r2SCAN predicts that PtAuSbO6 [C2/c] has a distance to the convex hull of 58 meV/atom, a cohesive energy (E_coh) of 3.93 eV atom⁻¹, a density ρ of 9.04 g cm⁻³ and a ΔEf with SOC of -0.755 eV atom⁻¹.

r2SCAN predicts that cubic SnIn₃ [Fm3̄m] has a distance to the convex hull of 89 meV/atom.

r2SCAN predicts that tetragonal AlWV₂ [P4/mmm] has a distance to the convex hull of 51 meV/atom.

r2SCAN gives Ba5TaN4F2 [Amm2] a distance to the convex hull of 57 meV/atom, a cohesive energy (E_coh) of 5.05 eV atom⁻¹ and a ΔEf with SOC of -1.796 eV atom⁻¹.

r2SCAN+rVV10 predicts that triclinic C₁₄H₁₆CoO₉ [P1̄] has a distance to the convex hull of 166 meV/atom, a cohesive energy (E_coh) of 4.93 eV atom⁻¹ and a density ρ of 1.89 g cm⁻³.

r2SCAN predicts that tetragonal Ca₅Si₂Bi [I4/mcm] has a distance to the convex hull of 0.0 meV/atom, a cohesive energy (E_coh) of 3.51 eV atom⁻¹ and a ΔEf with SOC of -0.749 eV atom⁻¹.

r2SCAN predicts that cubic Ca₆Ge₂N [Fm3̄m] has a distance to the convex hull of 29 meV/atom and a cohesive energy (E_coh) of 3.54 eV atom⁻¹.

r2SCAN+rVV10 gives monoclinic Ba₃AsS [P2₁/m] a distance to the convex hull of 70 meV/atom, a cohesive energy (E_coh) of 4.17 eV atom⁻¹, an electronic density of states at the Fermi level N(EF) of 0.18 per eV per atom and a band-structure Sommerfeld coefficient γ_band of 2.15 mJ/(mol K²).

r2SCAN predicts that MgIn11 [P4/mmm] has a distance to the convex hull of 22 meV/atom.

r2SCAN gives Zr2Mn3Al [P63/mmc] a distance to the convex hull of 17 meV/atom.

r2SCAN+U predicts that orthorhombic FeCoLi₂O₄ [Imma] has a distance to the convex hull of 37 meV/atom and a density ρ of 4.69 g cm⁻³.

r2SCAN predicts that tetragonal Zn₂Rh₂Sr [I4/mmm] has a distance to the convex hull of 70 meV/atom.

r2SCAN gives cubic SnP₂ [Pa3̄] a distance to the convex hull of 4 meV/atom.